Relaxed structures from a DFT study of MoF6 adsorbed on Si-terminated tetragonal MoSi2(112) precovered with 14.5 F per nm²

They can include metastable forms and reference structures, such as a clean host or a free molecule. Learned potentials proposed many of the starting structures, and made any amorphous part.

A slab (F24Mo25Si60, net moment 0.6 μB), relaxed in rev-vdW-DF2 with the first 48 atoms held:
109
Lattice="12.8556 0 0 -3.222 9.6417 0 0 0 27.5" pbc="T T F"
Si 3.178 3.18 6
Si 9.606 3.18 6
Si -0.039 6.394 6
Si 6.389 6.394 6
Si 3.172 9.608 6
Si 9.6 9.608 6
Si 5.609 2.397 6.673
Si 12.036 2.397 6.673
Si 2.392 5.611 6.673
Si 8.82 5.611 6.673
Si -0.825 8.825 6.673
Si 5.603 8.825 6.673
Mo 1.581 1.583 7.321
Mo 8.009 1.583 7.321
Mo 4.793 4.797 7.321
Mo 11.22 4.797 7.321
Mo 1.576 8.011 7.321
Mo 8.004 8.011 7.321
Si 3.982 0.769 7.968
Si 10.41 0.769 7.968
Si 0.765 3.983 7.968
Si 7.193 3.983 7.968
Si 3.977 7.197 7.968
Si 10.404 7.197 7.968
Si 3.196 3.199 8.641
Si 9.624 3.199 8.641
Si -0.02 6.413 8.641
Si 6.407 6.413 8.641
Si 3.191 9.627 8.641
Si 9.619 9.627 8.641
Mo 5.597 2.385 9.289
Mo 12.024 2.385 9.289
Mo 2.38 5.599 9.289
Mo 8.808 5.599 9.289
Mo -0.836 8.813 9.289
Mo 5.591 8.813 9.289
Si 1.57 1.571 9.937
Si 7.997 1.571 9.937
Si 4.781 4.785 9.937
Si 11.209 4.785 9.937
Si 1.564 7.999 9.937
Si 7.992 7.999 9.937
Si 4 0.787 10.609
Si 10.428 0.787 10.609
Si 0.784 4.001 10.609
Si 7.212 4.001 10.609
Si 3.995 7.215 10.609
Si 10.423 7.215 10.609
Mo 3.188 3.185 11.229
Mo 9.593 3.176 11.226
Mo -0.034 6.405 11.234
Mo 6.388 6.382 11.221
Mo 3.18 9.61 11.222
Mo 9.597 9.609 11.239
Si 5.559 2.367 11.889
Si 2.351 5.596 11.916
Si 5.596 8.735 11.925
Si 11.968 2.379 12.032
Si -0.866 8.792 12.037
Si 8.769 5.537 12.058
Si 7.992 1.564 12.439
Si 8.024 8 12.433
Si 1.6 1.612 12.475
Si -1.611 4.847 12.482
Si 4.809 4.789 12.464
Si 1.642 8.076 12.516
Mo 4.048 0.826 13.159
Mo 10.375 0.778 13.233
Mo 7.167 3.931 13.242
Mo 0.825 4.062 13.171
Mo 4.003 7.166 13.16
Mo 10.421 7.259 13.262
Si 2.841 2.844 14.121
Si 2.969 9.367 14.183
Si -0.434 5.993 14.32
Si 8.788 9.016 14.429
Si 5.701 2.307 14.489
Si 8.785 2.457 14.534
Si 2.324 5.753 14.515
Si 5.545 5.773 14.549
Si 5.376 9.038 14.463
F 0.867 7.043 14.929
F -0.07 2.982 14.989
F 9.484 6.107 15.034
F 0.003 9.495 15.013
Si 11.369 2.109 15.072
Si 8.085 5.209 15.114
Si -1.468 8.7 15.081
F 0.906 0.504 15.261
F 10.369 3.497 15.296
F 7.068 6.628 15.347
F 2.733 2.702 15.731
F -0.841 5.484 15.797
F 2.55 9.022 15.858
F 8.423 2.007 16.04
F 5.127 5.197 15.994
F 8.592 8.579 15.967
F 5.548 8.798 16.046
F 5.584 2.308 16.09
F 2.461 5.479 16.087
F 11.45 1.627 16.582
F 8.157 4.749 16.631
F -1.427 8.17 16.575
F 4.275 0.402 17.696
F 3.688 7.614 17.702
F 1.113 7.465 17.799
Mo 2.365 8.823 18.049
F 6.848 0.537 18.195
F 2.226 8.683 19.86

A slab (F24Mo25Si60, net moment 1.3 μB), relaxed in rev-vdW-DF2 with the first 48 atoms held:
109
Lattice="12.8556 0 0 -3.222 9.6417 0 0 0 27.5" pbc="T T F"
Si 3.178 3.18 6
Si 9.606 3.18 6
Si -0.039 6.394 6
Si 6.389 6.394 6
Si 3.172 9.608 6
Si 9.6 9.608 6
Si 5.609 2.397 6.673
Si 12.036 2.397 6.673
Si 2.392 5.611 6.673
Si 8.82 5.611 6.673
Si -0.825 8.825 6.673
Si 5.603 8.825 6.673
Mo 1.581 1.583 7.321
Mo 8.009 1.583 7.321
Mo 4.793 4.797 7.321
Mo 11.22 4.797 7.321
Mo 1.576 8.011 7.321
Mo 8.004 8.011 7.321
Si 3.982 0.769 7.968
Si 10.41 0.769 7.968
Si 0.765 3.983 7.968
Si 7.193 3.983 7.968
Si 3.977 7.197 7.968
Si 10.404 7.197 7.968
Si 3.196 3.199 8.641
Si 9.624 3.199 8.641
Si -0.02 6.413 8.641
Si 6.407 6.413 8.641
Si 3.191 9.627 8.641
Si 9.619 9.627 8.641
Mo 5.597 2.385 9.289
Mo 12.024 2.385 9.289
Mo 2.38 5.599 9.289
Mo 8.808 5.599 9.289
Mo -0.836 8.813 9.289
Mo 5.591 8.813 9.289
Si 1.57 1.571 9.937
Si 7.997 1.571 9.937
Si 4.781 4.785 9.937
Si 11.209 4.785 9.937
Si 1.564 7.999 9.937
Si 7.992 7.999 9.937
Si 4 0.787 10.609
Si 10.428 0.787 10.609
Si 0.784 4.001 10.609
Si 7.212 4.001 10.609
Si 3.995 7.215 10.609
Si 10.423 7.215 10.609
Mo 3.192 3.181 11.249
Mo 9.597 3.182 11.228
Mo -0.038 6.401 11.227
Mo 6.379 6.385 11.233
Mo 3.179 9.607 11.223
Mo 9.6 9.611 11.251
Si 5.585 2.33 11.899
Si 2.345 5.599 11.895
Si 5.555 8.758 11.935
Si 11.976 2.379 12.021
Si 8.759 5.544 12.044
Si -0.871 8.783 12.038
Si 8.03 1.594 12.415
Si 1.601 8.049 12.442
Si 8.005 7.998 12.431
Si 1.617 1.604 12.487
Si -1.619 4.841 12.47
Si 4.8 4.781 12.454
Mo 4.1 0.786 13.212
Mo 10.376 0.781 13.226
Mo 0.831 4.063 13.177
Mo 3.988 7.179 13.212
Mo 7.165 3.933 13.252
Mo 10.402 7.256 13.254
Si 2.865 2.863 14.097
Si -0.474 5.978 14.296
Si 2.739 9.022 14.417
Si 8.799 9.024 14.406
Si 5.583 2.426 14.492
Si 8.858 2.532 14.49
Si 2.341 5.72 14.482
Si 5.547 5.735 14.539
Si 5.533 8.931 14.55
F 0.771 7.059 14.859
Si 11.395 2.113 15.04
F -0.032 2.971 14.981
F 9.462 6.117 15.03
F 7.273 0.366 15.108
Si 8.088 5.186 15.14
Si -1.506 8.696 15.073
F -0.054 9.526 15.065
F 0.857 0.51 15.223
F 10.44 3.559 15.164
F 7.035 6.557 15.429
F 2.741 2.759 15.718
F -0.851 5.478 15.787
F 5.066 5.068 15.937
F 8.602 8.575 15.942
F 8.593 2.17 16.041
F 5.575 2.287 16.092
F 2.264 8.707 16.05
F 5.899 8.725 16.096
F 2.353 5.63 16.178
F 11.438 1.685 16.567
F -1.529 8.189 16.576
F 8.201 4.738 16.658
F 4.172 7.231 17.173
F 0.658 7.127 17.555
Mo 2.457 7.28 17.799
F 2.542 8.713 18.947
F 2.642 6.026 19.137

A slab (F24Mo25Si60), relaxed in rev-vdW-DF2 with the first 48 atoms held:
109
Lattice="12.8556 0 0 -3.222 9.6417 0 0 0 27.5" pbc="T T F"
Si 3.178 3.18 6
Si 9.606 3.18 6
Si -0.039 6.394 6
Si 6.389 6.394 6
Si 3.172 9.608 6
Si 9.6 9.608 6
Si 5.609 2.397 6.673
Si 12.036 2.397 6.673
Si 2.392 5.611 6.673
Si 8.82 5.611 6.673
Si -0.825 8.825 6.673
Si 5.603 8.825 6.673
Mo 1.581 1.583 7.321
Mo 8.009 1.583 7.321
Mo 4.793 4.797 7.321
Mo 11.22 4.797 7.321
Mo 1.576 8.011 7.321
Mo 8.004 8.011 7.321
Si 3.982 0.769 7.968
Si 10.41 0.769 7.968
Si 0.765 3.983 7.968
Si 7.193 3.983 7.968
Si 3.977 7.197 7.968
Si 10.404 7.197 7.968
Si 3.196 3.199 8.641
Si 9.624 3.199 8.641
Si -0.02 6.413 8.641
Si 6.407 6.413 8.641
Si 3.191 9.627 8.641
Si 9.619 9.627 8.641
Mo 5.597 2.385 9.289
Mo 12.024 2.385 9.289
Mo 2.38 5.599 9.289
Mo 8.808 5.599 9.289
Mo -0.836 8.813 9.289
Mo 5.591 8.813 9.289
Si 1.57 1.571 9.937
Si 7.997 1.571 9.937
Si 4.781 4.785 9.937
Si 11.209 4.785 9.937
Si 1.564 7.999 9.937
Si 7.992 7.999 9.937
Si 4 0.787 10.609
Si 10.428 0.787 10.609
Si 0.784 4.001 10.609
Si 7.212 4.001 10.609
Si 3.995 7.215 10.609
Si 10.423 7.215 10.609
Mo 3.192 3.174 11.235
Mo 9.592 3.179 11.24
Mo 6.376 6.383 11.235
Mo 3.165 9.598 11.238
Mo -0.027 6.403 11.26
Mo 9.62 9.635 11.304
Si 5.6 2.323 11.891
Si 2.378 5.559 11.876
Si 11.956 2.423 12.024
Si 8.758 5.554 12.025
Si -0.845 8.818 11.956
Si 5.545 8.756 12.04
Si 8.032 1.565 12.446
Si 4.776 4.765 12.41
Si 1.625 1.624 12.502
Si -1.603 4.835 12.517
Si 1.569 7.988 12.521
Si 7.985 8.008 12.483
Mo 0.829 4.019 13.141
Mo 4.086 0.797 13.201
Mo 10.422 0.833 13.224
Mo 3.979 7.139 13.25
Mo 10.423 7.236 13.152
Mo 7.148 3.987 13.264
Si -0.008 6.349 13.819
Si 9.395 9.411 13.865
Si 2.887 2.914 14.104
Si 8.852 2.622 14.441
Si 5.584 2.421 14.486
Si 5.488 5.547 14.505
Si 2.307 5.718 14.532
Si 2.579 8.993 14.462
F 0.008 3.08 15.036
F 9.637 6.096 14.967
Si -1.101 8.189 14.957
F 6.421 9.259 15.038
F -0.201 9.579 15.03
Si 11.437 2.22 15.051
Si 8.126 5.382 15.111
Si 5.037 8.343 15.102
F 0.508 0.471 15.19
F 10.508 3.651 15.195
F 7.249 0.16 15.338
F 7.369 6.833 15.402
F 2.759 2.738 15.715
F 1.974 8.56 15.902
F 8.628 2.154 15.966
F 5.164 5.164 16.037
F 5.603 2.281 16.083
F 2.253 5.604 16.13
F 11.405 1.678 16.541
F -1.363 7.953 16.5
F 8.241 4.812 16.592
F 5.062 7.903 16.625
F -0.677 5.308 16.677
F 0.694 3.722 18.196
F 10.945 3.802 18.412
Mo -0.55 5.043 18.534
F 0.766 6.33 18.594
F -1.825 6.346 18.811
F -0.391 4.749 20.342

A slab (F24Mo25Si60, net moment 0.8 μB), relaxed in rev-vdW-DF2 with the first 48 atoms held:
109
Lattice="12.8556 0 0 -3.222 9.6417 0 0 0 27.5" pbc="T T F"
Si 3.178 3.18 6
Si 9.606 3.18 6
Si -0.039 6.394 6
Si 6.389 6.394 6
Si 3.172 9.608 6
Si 9.6 9.608 6
Si 5.609 2.397 6.673
Si 12.036 2.397 6.673
Si 2.392 5.611 6.673
Si 8.82 5.611 6.673
Si -0.825 8.825 6.673
Si 5.603 8.825 6.673
Mo 1.581 1.583 7.321
Mo 8.009 1.583 7.321
Mo 4.793 4.797 7.321
Mo 11.22 4.797 7.321
Mo 1.576 8.011 7.321
Mo 8.004 8.011 7.321
Si 3.982 0.769 7.968
Si 10.41 0.769 7.968
Si 0.765 3.983 7.968
Si 7.193 3.983 7.968
Si 3.977 7.197 7.968
Si 10.404 7.197 7.968
Si 3.196 3.199 8.641
Si 9.624 3.199 8.641
Si -0.02 6.413 8.641
Si 6.407 6.413 8.641
Si 3.191 9.627 8.641
Si 9.619 9.627 8.641
Mo 5.597 2.385 9.289
Mo 12.024 2.385 9.289
Mo 2.38 5.599 9.289
Mo 8.808 5.599 9.289
Mo -0.836 8.813 9.289
Mo 5.591 8.813 9.289
Si 1.57 1.571 9.937
Si 7.997 1.571 9.937
Si 4.781 4.785 9.937
Si 11.209 4.785 9.937
Si 1.564 7.999 9.937
Si 7.992 7.999 9.937
Si 4 0.787 10.609
Si 10.428 0.787 10.609
Si 0.784 4.001 10.609
Si 7.212 4.001 10.609
Si 3.995 7.215 10.609
Si 10.423 7.215 10.609
Mo -0.034 6.413 11.244
Mo 6.378 6.38 11.246
Mo 3.173 9.593 11.225
Mo 9.598 9.611 11.247
Mo 3.179 3.174 11.255
Mo 9.605 3.186 11.255
Si 2.348 5.596 11.876
Si -0.873 8.817 11.873
Si 5.609 2.3 11.998
Si 12.017 2.369 12.011
Si 8.768 5.566 12.025
Si 5.545 8.764 12.033
Si 8.021 1.573 12.448
Si 7.986 8.013 12.445
Si 4.776 4.746 12.498
Si 11.234 4.83 12.479
Si 1.582 8.008 12.451
Si 1.588 1.625 12.561
Mo 0.792 4.053 13.118
Mo 3.962 0.726 13.197
Mo 10.474 0.832 13.235
Mo -2.387 7.291 13.164
Mo 7.205 4.015 13.269
Mo 3.947 7.187 13.255
Si 3.144 3.113 13.819
Si -0.289 6.134 14.016
Si 9.127 9.082 14.213
Si 9.103 2.614 14.294
Si 2.609 5.386 14.47
Si 5.712 5.709 14.48
Si -0.852 8.907 14.463
Si 2.439 8.777 14.55
F 6.172 2.938 15.043
F -0.276 3.409 15.02
F 9.494 6.431 15.039
F 6.158 9.521 15.037
Si 5.087 1.685 15.123
Si 11.888 1.895 15.071
Si 8.594 5.04 15.073
Si 5.221 8.158 15.096
F 10.056 4.119 15.232
F 0.535 1.181 15.28
F 6.663 7.154 15.334
F 6.454 0.546 15.491
F -0.272 6.167 15.644
F 8.596 2.194 15.777
F 8.784 8.761 15.768
F 5.256 5.179 15.94
F 1.809 8.188 15.918
F 2.422 5.398 16.141
F -0.966 8.892 16.062
F 11.31 1.877 16.549
F 4.567 1.819 16.615
F 8.104 5.053 16.582
F 4.752 8.203 16.616
F 2.038 2.986 16.893
F 0.134 4.432 17.851
Mo 1.984 4.352 18.13
F 3.833 4.207 18.345
F 2.026 6.117 18.56
F 1.71 3.495 19.718

A slab (F24Mo25Si60), relaxed in rev-vdW-DF2 with the first 48 atoms held:
109
Lattice="12.8556 0 0 -3.222 9.6417 0 0 0 27.5" pbc="T T F"
Si 3.178 3.18 6
Si 9.606 3.18 6
Si -0.039 6.394 6
Si 6.389 6.394 6
Si 3.172 9.608 6
Si 9.6 9.608 6
Si 5.609 2.397 6.673
Si 12.036 2.397 6.673
Si 2.392 5.611 6.673
Si 8.82 5.611 6.673
Si -0.825 8.825 6.673
Si 5.603 8.825 6.673
Mo 1.581 1.583 7.321
Mo 8.009 1.583 7.321
Mo 4.793 4.797 7.321
Mo 11.22 4.797 7.321
Mo 1.576 8.011 7.321
Mo 8.004 8.011 7.321
Si 3.982 0.769 7.968
Si 10.41 0.769 7.968
Si 0.765 3.983 7.968
Si 7.193 3.983 7.968
Si 3.977 7.197 7.968
Si 10.404 7.197 7.968
Si 3.196 3.199 8.641
Si 9.624 3.199 8.641
Si -0.02 6.413 8.641
Si 6.407 6.413 8.641
Si 3.191 9.627 8.641
Si 9.619 9.627 8.641
Mo 5.597 2.385 9.289
Mo 12.024 2.385 9.289
Mo 2.38 5.599 9.289
Mo 8.808 5.599 9.289
Mo -0.836 8.813 9.289
Mo 5.591 8.813 9.289
Si 1.57 1.571 9.937
Si 7.997 1.571 9.937
Si 4.781 4.785 9.937
Si 11.209 4.785 9.937
Si 1.564 7.999 9.937
Si 7.992 7.999 9.937
Si 4 0.787 10.609
Si 10.428 0.787 10.609
Si 0.784 4.001 10.609
Si 7.212 4.001 10.609
Si 3.995 7.215 10.609
Si 10.423 7.215 10.609
Mo 3.177 3.179 11.203
Mo 9.6 3.17 11.231
Mo -0.033 6.385 11.208
Mo 3.158 9.607 11.225
Mo 6.42 6.414 11.266
Mo 9.612 9.631 11.272
Si 5.56 2.402 11.855
Si 2.388 5.593 11.93
Si 11.956 2.385 12.031
Si 8.849 5.547 12.018
Si -0.842 8.831 11.976
Si 5.569 8.776 11.974
Si 7.986 1.53 12.502
Si 1.646 1.663 12.512
Si -1.582 4.826 12.499
Si 8.025 8.015 12.461
Si 1.549 8.012 12.681
Si 4.563 4.573 12.877
Mo 4.005 0.814 13.146
Mo 0.806 4.01 13.136
Mo 10.406 0.782 13.233
Mo 7.204 3.984 13.193
Mo 4.005 7.241 13.222
Mo -2.371 7.253 13.212
Si 6.115 6.154 13.729
Si -0.023 6.429 13.703
Si 3.113 9.63 13.745
Si 9.429 9.427 13.831
Si 3.054 3.024 14.116
Si 5.652 2.434 14.488
Si 8.825 2.553 14.472
F 0.637 0.792 14.873
F -0.129 3.142 15.029
Si 1.706 5.336 14.979
Si 8.174 5.279 15.047
F 9.675 6.006 15.022
Si 11.418 2.12 15.065
F 7.415 6.852 15.083
F -0.183 9.547 15.071
F 3.002 6.349 15.153
F 6.273 9.254 15.168
F 10.355 3.494 15.291
Si -1.149 8.204 15.362
Si 4.913 8.326 15.381
F 2.83 2.825 15.731
F 8.439 2.029 15.946
F 5.575 2.39 16.09
F -0.077 7.4 16.273
F 3.935 9.26 16.264
F 1.361 5.073 16.501
F 5.326 7.262 16.507
F -2.199 8.554 16.519
F 11.457 1.577 16.554
F 8.059 4.898 16.583
F -1.489 5.147 17.144
F 10.023 3.522 18.664
F -0.233 3.602 18.817
Mo -1.585 4.846 18.98
F 9.919 6.099 19.079
F -0.333 6.171 19.253
F 11.161 4.54 20.791

A slab (F18Mo24Si60), relaxed in rev-vdW-DF2 with the first 48 atoms held:
102
Lattice="12.8556 0 0 -3.222 9.6417 0 0 0 27.5" pbc="T T F"
Si 3.178 3.18 6
Si 9.606 3.18 6
Si -0.039 6.394 6
Si 6.389 6.394 6
Si 3.172 9.608 6
Si 9.6 9.608 6
Si 5.609 2.397 6.673
Si 12.036 2.397 6.673
Si 2.392 5.611 6.673
Si 8.82 5.611 6.673
Si -0.825 8.825 6.673
Si 5.603 8.825 6.673
Mo 1.581 1.583 7.321
Mo 8.009 1.583 7.321
Mo 4.793 4.797 7.321
Mo 11.22 4.797 7.321
Mo 1.576 8.011 7.321
Mo 8.004 8.011 7.321
Si 3.982 0.769 7.968
Si 10.41 0.769 7.968
Si 0.765 3.983 7.968
Si 7.193 3.983 7.968
Si 3.977 7.197 7.968
Si 10.404 7.197 7.968
Si 3.196 3.199 8.641
Si 9.624 3.199 8.641
Si -0.02 6.413 8.641
Si 6.407 6.413 8.641
Si 3.191 9.627 8.641
Si 9.619 9.627 8.641
Mo 5.597 2.385 9.289
Mo 12.024 2.385 9.289
Mo 2.38 5.599 9.289
Mo 8.808 5.599 9.289
Mo -0.836 8.813 9.289
Mo 5.591 8.813 9.289
Si 1.57 1.571 9.937
Si 7.997 1.571 9.937
Si 4.781 4.785 9.937
Si 11.209 4.785 9.937
Si 1.564 7.999 9.937
Si 7.992 7.999 9.937
Si 4 0.787 10.609
Si 10.428 0.787 10.609
Si 0.784 4.001 10.609
Si 7.212 4.001 10.609
Si 3.995 7.215 10.609
Si 10.423 7.215 10.609
Mo 3.186 3.188 11.233
Mo 9.594 3.174 11.23
Mo -0.034 6.404 11.234
Mo 6.39 6.38 11.222
Mo 3.186 9.614 11.242
Mo 9.597 9.608 11.241
Si 5.551 2.391 11.887
Si 2.35 5.595 11.921
Si 5.62 8.731 11.916
Si 11.969 2.374 12.036
Si -0.869 8.795 12.037
Si 8.77 5.534 12.06
Si 8.034 7.991 12.436
Si 1.596 1.612 12.481
Si 7.998 1.564 12.46
Si -1.611 4.843 12.483
Si 4.806 4.791 12.466
Si 1.616 8.059 12.508
Mo 4.04 0.825 13.141
Mo 10.38 0.764 13.248
Mo 0.826 4.065 13.173
Mo 3.999 7.172 13.157
Mo 7.165 3.935 13.253
Mo -2.424 7.264 13.268
Si 3.122 9.54 13.813
Si 2.852 2.853 14.111
Si -0.426 5.994 14.312
Si 8.809 9.003 14.428
Si 5.702 2.299 14.519
Si 8.806 2.476 14.546
Si 2.317 5.784 14.535
Si 5.55 5.772 14.538
Si 5.401 9.007 14.508
F 0.906 7.046 14.947
F -0.066 2.979 14.996
F 9.496 6.107 15.04
F 0.061 9.481 15.021
Si 11.385 2.092 15.078
Si 8.089 5.221 15.119
Si -1.426 8.709 15.088
F 0.964 0.51 15.286
F 10.365 3.485 15.298
F 7.08 6.639 15.353
F 2.767 2.741 15.725
F -0.826 5.488 15.793
F 8.422 2.002 16.04
F 5.136 5.199 15.987
F 8.62 8.584 15.973
F 5.577 2.199 16.114
F 2.479 5.502 16.104
F 5.441 8.778 16.098
F 11.459 1.625 16.592
F 8.16 4.754 16.634
F -1.373 8.153 16.574
